With r2SCAN+SOC, we obtain for orthorhombic ordered Pt3Ge1.5Si0.5 (Amm2, No. 38) (remark: doubtful: it includes the strain energy of another functional's geometry) an E_f of -0.5 eV atom⁻¹.

Calculations on Au substituting for Zn (AuZn) in hexagonal Ga3Zn2Ca (P6/mmm, No. 191) (1 out of 12) with DFT-r2SCAN yield a density of electronic states g(E) within roughly 0.4 eV on either side of the Fermi level of 0.313 states/eV per atom.

Calculations on the rhombohedral SmKS2 (11-20) surface (R-3m, No. 166) (4.1 Å thick film) with DFT-PBEsol yield a WF of 4.3 eV.

Calculations on tetragonal CuAgAuPd (P4mm, No. 99) with rMS-RPBEl yield a density of electronic states g(E) within roughly 0.4 eV on either side of the Fermi level of 0.356 states/eV per atom.

With r2SCAN+D3(BJ), we obtain for Mo substituting for Nb (Mo_Nb) in monoclinic VNbO5 (C2/m, No. 12) (1 out of 6) a calculated largest E_g near the Fermi energy of 2.191 eV and a calculated energy of the lowest unoccupied state relative to the highest occupied state of 0.395 eV.

Calculations on Zn substituting for Cu (ZnCu) (next to 8 Al and 2 Ru) in tetragonal Al8Cu2IrRu (P422, No. 89) (1 out of 8) with r2SCAN+rVV10 yield a density of electronic states g(E) within roughly 0.4 eV on either side of the Fermi level of 0.404 states/eV per atom.

Calculations on Zr substituting for Ca (ZrCa) (site 2 of 3) in breyite (CaSiO3) (1 out of 6) with DFT-r2SCAN yield a cell length a of 6.723 Å, a lattice parameter b of 6.693 Å, a lattice constant c of 9.356 Å and a change in average atomic volume of 0.013 %.

With TASK, we obtain for SnSSe (Pmc21) a median energy of optical transitions of 6.162 eV.

Calculations on the tetragonal Sn5AuP4 (110) surface (I4/mmm, No. 139) (11.1 Å thick film) with BEEF-vdW (remark: doubtful: it includes the strain energy of another functional's geometry) yield a surface energy of 0.4 J m⁻².

With DFT-r2SCAN, we obtain for the tetragonal Rh2Ta (001) surface (I41/amd, No. 141) (12.0 Å thick film) a density of electronic states g(E) within roughly 0.2 eV on either side of the Fermi level of 0.531 states/eV per atom.

Calculations on Cd substituting for Au (CdAu) in rhombohedral AuCs5As2 (R-3m, No. 166) (1 out of 4) with optB86b-vdW (remark: doubtful: it includes the strain energy of another functional's geometry) yield an energy of substitution of 1.1 eV.

With DFT-HSE06, we obtain for triclinic Li4Ge2S3O3 (P1, No. 1) a hole conductivity effective mass (directional harmonic mean) of 0.760 m0 and a mixing energy relative to Li2GeO3 and Li2GeS3 in the Imm2 structure of 149.4 meV atom⁻¹.